GW (G0W0@PBEsol) run on AlInGa2S6 (R3) finished: theoretical minimum direct band gap = 2.182 eV